Calculated properties

compound & space group & system & method & remark & result \\
\hline
wurtzite ZnO with Sr on 8.33% of the cation sites & - & stress-free, one quasi-random Zn44Sr4O48 cell, lowest unconstrained path found for polarization reversal in 48 formula units & HSE06 on r²SCAN+rVV10 geometries & - & calculated band gap E$_g$ (at the transition state) 2.72 eV \\
Σ99(771)[1$\bar{1}$0] symmetric tilt CSL boundary in face-centred cubic Al & - & - & DFT (r2SCAN) & - & radius of the largest sphere that contains no nucleus 2.23 Å \\
cubic BAs & - & F-for-As substitution, charge +1, 1 unpaired electron, F relaxed off the site, no free-carrier scattering, 1e20 defects/cm³ & r²SCAN + T-matrix and Boltzmann transport & this method missed its lab check on dopants that give free carriers; leaves out scattering by the defect's spin or reorientation & average inverse relaxation time for phonon-defect scattering at 1.5 THz 1.7 ns⁻¹; average inverse relaxation time for phonon-defect scattering at 2 THz 6.1 ns⁻¹; average inverse relaxation time for phonon-defect scattering at 3 THz 68 ns⁻¹; average inverse relaxation time for phonon-defect scattering at 4 THz 130 ns⁻¹; average inverse relaxation time for phonon-defect scattering at 6 THz 100 ns⁻¹; average inverse relaxation time for phonon-defect scattering at 8 THz 98 ns⁻¹ \\
gas-phase dissociative ionization e⁻ + AlMe2Et → AlMeEt⁺ + CH3 + 2 e⁻ & - & - & CCSD(T)//ωB97X-D3(BJ) & not checked against measurements & thermochemical threshold at 0 K 9.64 eV \\
ScAl7N8 & Cm & Mg on Al's site, an ordered alloy, on the 2a site with 4 N neighbours at a mean 1.91 Å & DD-RSH-CAM & a lower state may be missing; a charge may not be stable; the carriers may be the host's own; a further charge may be stable; this method missed its lab check & most positive thermodynamically stable charge state 1 e \\
HfSi$_2$ & No. 63 & C interstitial & PBEsol + defect scattering theory & not checked against measurements & average residual resistivity per at.% over crystal directions, dilute limit 39.1 μΩ cm per at.% \\
polar Pca2_1 Hf$_{0.5}$Zr$_{0.5}$O$_2$(001) slab between the (110) faces of two tungsten electrodes shorted together & - & 8 cation planes thick, ordered alloy, bcc W strained to fit the film, abrupt single-domain model, polarization counted from cubic fluorite, with 1 O added for each outermost cation at its top interface, at the top electrode & TASK on r²SCAN+rVV10 geometries & the same calculation in r2SCAN+rVV10 missed its lab check; includes any change in the interface's bonding & n-type SBH difference between polarization states (away from minus toward the electrode) 0.81 eV \\
amorphous In-Ga-Zn oxide (In:Ga:Zn = 5:1:6) & - & Zn atom (neighbours O at 1.94, 1.97 and 2.07 Å; H at 1.67 Å; nearest metal Zn at 2.65 Å; 1.67 Å from the defect) at interstitial H (charge 0; as H on metal; nearest metals Zn at 1.7 Å, Zn at 1.7 Å, In at 3.0 Å, Ga at 3.3 Å and Zn at 3.7 Å) & HSE06 on r²SCAN geometries & a learned potential made the glass; the structure isn't a minimum in HSE06; this form is never the stable one in HSE06 & site-projected s spin magnetisation (PAW sphere) 0.002 electrons; p spin population ρ$_p$ inside the atom's PAW sphere 0.024 electrons; d spin density integrated over the atom's PAW sphere 0.052 electrons \\
zinc-blende GeSi & F-43m & Ga on Si's site, ordered model, charge -1 & PBEsol (partly with r²SCAN force constants) + T-matrix & not checked against measurements; the real, disordered material conducts heat much less well & resonant frequency of phonon–defect scattering 2.2 THz \\
the aqueous equilibrium [ZrF3(H2O)5]⁺ + F⁻ ⇌ [ZrF4(H2O)4] + H2O & - & - & r²SCAN-D4/SMD//B3LYP-D4 with 12 explicit outer waters & the same calculation in ωB97M-V/SMD missed its lab check; the method's mean absolute error on like measurements is 1.9 log units & log stability constant (log₁₀ K) at 25 °C 7.4 \\
the reaction Al(CH3)2F* → Al(CH3)F* + CH3* on Al/Ni-terminated NiAl(110) & - & - & optB88-vdW//rev-vdW-DF2 & the same calculation in rev-vdW-DF2 missed its lab check & E$_a$ from the adsorbed reactant 0.29 eV; transition-state energy referenced to the vapour-phase reactant -1.06 eV \\
amorphous In-Ga-Zn-O (In:Ga:Zn = 1:2:1) & - & O atom (neighbours Ga at 1.89 Å (which has 5 O), In at 2.10 Å (5 O), In at 2.18 Å (6 O)), defect-free, quenched sample 2, 1 eV broadening, energy scale calibrated to ZnO's measured peak & r²SCAN with half a core hole & such values missed their lab check; a learned potential made the glass & X-ray absorption onset E$_{onset}$ at the O K edge (0.25 Mb criterion) 531.09 eV; spectral centroid E$_c$ of the oxygen K-edge absorption in the range 528 to 548 eV 538.80 eV; O K-edge XANES peak energy (peak 1 of 2) 533.9 eV; O K-edge NEXAFS peak energy (2nd peak out of 2) 541.4 eV \\
amorphous In-Ga-Zn-O (In:Ga:Zn = 4:2:3) & - & O atom (bonded to 1 In and 2 Ga; 3.76 Å from the defect) at interstitial H (charge -1; as H on metal; nearest metals Zn at 1.8 Å, In at 1.9 Å, Zn at 3.0 Å, Zn at 3.1 Å and In at 3.2 Å) & HSE06 on r²SCAN geometries & such values missed their lab check; a learned potential made the glass; usually not the lowest form at this charge & oxygen-17 quadrupolar coupling C_Q 5.65 MHz \\
HfSiO4 & I41/amd & vacancy of O next to a vacancy of O, charge +1, spin 1/2, about C2v symmetry, nucleus: O with 1 Si at 1.63 Å and 2 Hf at 2.03 to 2.28 Å, 5.48 Å from the atom with the most spin, mean of 2 alike & hybrid DFT (HSE06) & - & p contribution to the site's PAW-sphere spin magnetisation 0.002 electrons \\
IF$_5$ adsorbed on α-cristobalite SiO$_2$(101) with 4.9 × 10¹⁴ single silanols per cm² & - & coverage 0.61 per nm², intact & r²SCAN+rVV10 & this method missed its lab check & adsorption energy E$_{ads}$ (negative = exothermic) -0.72 eV \\
Zr_Al substitutional defect at the 180° DW on (21$\bar{3}$0) in wz-AlN & - & an IDB* with a kink every 2½ cells, whose step moves those kinks, charge +1, one defect per 82 Å² of wall & LDA on r²SCAN+rVV10 geometries & not checked against measurements; uncorrected for its images' field, which can attract the wall & energy of attraction between the defect and the domain wall (negative if they repel) 0.079 eV; absolute domain-to-domain energy difference of the defect 0.000 eV \\
4H-SiC & No. 186 & Si monovacancy next to a B-for-Si substitution, in the lowest form on its migration path & DFT (r2SCAN) & a rival form or path lies close; not checked against measurements & relaxation volume of the defect with charge 0 -13.5 Å^3 \\
t-ZrO$_2$ & - & Sr-for-Zr substitution & hybrid DFT (HSE06) & the host's gap may be too narrow & (0/2−) charge transition level above the VBM 1.60 eV; (0/2−) charge transition level below the CBM 4.14 eV \\
dissociation of AlCl(AsH3)⁻ into Al(AsH3) and Cl⁻ in the gas phase & - & - & ωB97M-V//ωB97X-D3(BJ) & not checked against measurements & ΔE of dissociation at 0 K 1.69 eV \\
ZnGaInO$_4$ & No. 10 & Se-for-O substitution, with its cations ordered, on the O site with 1 Ga + 3 In neighbours at a mean 2.15 Å, net spin 1 μB at charge +3 and 0 μB at charge +2, in a metastable form at charge +2 & DFT (r2SCAN) & it has rearranged away from the named sites; one charge is never the lowest (negative U); an unsure charge correction; one charge would lose its carrier to a band & ΔQ (+3/+2) 7.79 amu^½ Å; maximum ionic displacement between the +3 and +2 charge states 0.68 Å \\
Cu$_2$O(100) with 5.6 bridging OH/nm² (model of native copper oxide) & - & reaction C3H9OSi* + H* → C3H10OSi at a full inhibitor layer of (dimethylamino)trimethylsilane (bound by SiMe3(NMe2) + H* → SiC3H9* + C2H7N; 2.8 per nm²), 1.43 nm² cell & transition-state theory on HSE06-D3(BJ)//r²SCAN+rVV10 & r2SCAN+rVV10 missed its lab check on layers' densities and losses; with estimated vibrations & −k$_B$ d ln k$_{des}$/d(1/T) of the gaseous product at 250 °C 1.46 eV; log10 of the first-order rate constant for desorption of the gaseous product in s⁻¹ at 250 °C 4.1 \\
Cl substituting for Si at the coincidence interface of B20 CoSi(001) with Ti(0001) & - & substituting for Si on the interface plane, one solute atom per 1.15 nm², matched at 6:15 surface cells, rotated by 0°, Ti strained by 3.4% and -0.5% & DFT (r2SCAN) & not checked against measurements; an idealized interface, with no sites tried inside the Ti; the partner has distorted; a lower structure may exist; a lower, rearranged form isn't counted; the host has moments that may be an artifact; the interface was relaxed in a higher electronic state; the solute relaxes over 1 Å off that site & segregation energy E$_{seg}$ (zero: solute substituting in bulk CoSi, negative: bound) -2.59 eV \\
polar orthorhombic Hf$_{0.5}$Zr$_{0.5}$O$_2$ (space group Pca2_1) with 6.25% of the cations replaced by Y and 6.25% by Ta & - & stress-free, one quasi-random Hf14Zr14Y2Ta2O64 cell, single domain, axis 1 the long one and 3 along the polarization as counted from fluorite & r²SCAN+rVV10 & not checked against measurements & piezoelectric modulus d$_{33}$ -2.5 pm/V; piezoelectric modulus d$_{31}$ -2.8 pm/V; piezoelectric modulus d$_{32}$ -2.3 pm/V; piezoelectric modulus d$_{15}$ -2.6 pm/V; piezoelectric modulus d$_{24}$ 7.8 pm/V; thin-film piezoelectric coefficient d33,f along c, substrate-clamped -4.12 pm/V \\
bare Ru(0001) slab & - & Hf(NO3)4 adsorbed on a full inhibitor layer of acetic acid (bound by AcOH → C2H3O2* + ½ H2; 7.6 per nm²), less one molecule per cell,, 1.57 nm² cell, gas at 10 Pa & transition-state theory on optB88-vdW//r²SCAN+rVV10 & not checked against measurements; the adsorbed precursor has a lower state, perhaps behind a barrier; the adsorbed precursor is ionized, so this holds only at about one per cell; with estimated vibrations & log10 of the fractional coverage of physisorbed or chemisorbed intact molecules in equilibrium with the gas at 250 °C, not counting reactions -4.9 \\
a-Si$_3$N$_4$ with 4.3 NH$_2$/nm² and 4.3 NH/nm² & - & tetrakis(dimethylamido)hafnium adsorbed on a full inhibitor layer of acetic acid (bound by AcOH + NH2* → C2H3O2* + NH3; 4.3 per nm²), less one molecule per cell,, 1.16 nm² cell, gas at 10 Pa & transition-state theory on ωB97M-V//r²SCAN+rVV10 & not checked against measurements; one patch of a glass that a learned potential made; the slab has a lower form; with estimated vibrations & log10 of the fractional coverage of physisorbed or chemisorbed intact molecules in equilibrium with the gas at 250 °C, not counting reactions -6.1 \\
gas-phase dissociative attachment (e + Al(OH)$_2$ → OH⁻ + Al(OH)) & - & - & PBE0-D3(BJ)//ωB97X-D3(BJ) & not checked against measurements & thermochemical threshold at 0 K 1.78 eV \\
bilayer of WSSe (S-W-Se from the bottom) with its upper layer shifted 5/12 of the cell's long diagonal from AbA AbA stacking & - & sites lettered from the bottom, anions in capitals, AbA BcB is at 1/3 & r²SCAN+rVV10 & not checked against measurements & energy measured from that of the AbA BcB registry 8.98 meV per unit cell; interlayer gap Δz between the interfacial atomic planes 3.254 Å; electrostatic potential jump from the vacuum below to the vacuum above 1334.9 mV \\
the gas-phase dissociative electron attachment e⁻ + BCl2(OPh) → BCl(OPh)⁻ + Cl & - & - & PBE0-D3(BJ)//ωB97X-D3(BJ) & not checked against measurements & thermochemical threshold at 0 K 4.06 eV \\
aqueous cleavage of the Ge-N bond of Ge(OH)3-NHGeH3 (a cluster model of germanium oxynitride) by HF2⁻ & - & 3 further explicit waters, etchant at 1 mol/L, associative path & ωB97M-V/SMD//B3LYP-D4 & this method missed its lab check & relative electronic energy of the pre-reactive complex (separated reactants set to zero) -66.3 kJ mol⁻¹; electronic energy of transition state 1 (germanium–fluorine bond formation) referenced to the infinitely separated reactants -60.4 kJ mol⁻¹; E$_{el}$(INT1, adduct) − E$_{el}$(separated reactants) -106.2 kJ mol⁻¹; E$_{el}$(TS2, Ge–F forming) − E$_{el}$(separated reactants) -77.6 kJ mol⁻¹; INT2 (adduct) electronic energy relative to infinitely separated reactants -111.1 kJ mol⁻¹; TS3 electronic energy (Ge-N bond breaks, vs. free reactants) -71.3 kJ mol⁻¹ \\
2H-WSe2 & P63/mmc & vacancy of Se, 2H polytype, at the measured lattice, charge 0, atom: Se with 3 W at 2.49 Å, 3.5 Å from the defect & HSE06 ΔSCF on r²SCAN geometries & such values missed their lab check, which had only other elements & Se 3d BE shift vs. pristine crystal -0.09 eV \\
H-passivated Si(100)-2×1 (one H on every dimer atom) after an uptake of 1.7 HCl/nm² & - & recoil ejection of SiH2 from the surface, kick along the outward normal to the group SiH2 as a whole, which has 2 Si-Si bonds to the surface and whose Si lies 1.82 Å below the highest atom, 1.18 nm² cell at 0 K, one trajectory after a recoil of 6.457 eV & r²SCAN molecular dynamics & - & z(8.46 fs) − z(0) for SiH$_2$ 0.53 Å; z(18.2 fs) − z(0) for SiH$_2$ 1.06 Å; z(29.19 fs) − z(0) for SiH$_2$ 1.53 Å; z(47.46 fs) − z(0) for SiH$_2$ 2.04 Å; z(83.46 fs) − z(0) for SiH$_2$ 2.52 Å; z(141.5 fs) − z(0) for SiH$_2$ 3.00 Å \\
HfZrO4 & Pc & F on O's site next to N on O's site, polar orthorhombic phase, Hf and Zr in alternate (001) planes, charge 0, on the O site with 2 Zr at 2.04 to 2.16 Å and 1 Hf at 2.13 Å and the O site with 2 Hf at 2.12 to 2.24 Å and 2 Zr at 2.15 to 2.26 Å & DFT (r2SCAN) & such values missed their lab check, which had only other elements; the frozen core may make Hf's shifts 10 to 20% too large & initial-state Hf 4f core-level binding energy shift relative to the pristine crystal for an atom 1.8 Å from the defect center -0.10 eV; initial-state Hf 4f core-level binding energy shift relative to the pristine crystal for an atom 3.2 Å from the defect center -0.23 eV \\